First-principles data

1. CuAg₃Mo₂Te₈ (copper silver molybdenum telluride) (F222): r2SCAN+rVV10 lattice constant a 11.85 Å, lattice constant b 12.02 Å, lattice constant c 12.15 Å, density 6.138 g/cm³, mean distance to the nearest neighbour 2.606 Å, shortest distance from Ag to its first shell of neighbours 2.726 Å